First-principles data

GFN1-xTB (tight binding) run on Nb11Ru (space group Immm) finished: lowest optical phonon at the zone centre (negative if imaginary) = 71.01 cm⁻¹
MACE-MPA-0 (machine-learned potential) run on orthorhombic ZnSr₂O₃ (space group Pnma, #62) finished: lowest optical phonon at the zone centre (negative if imaginary) = 54.21 cm⁻¹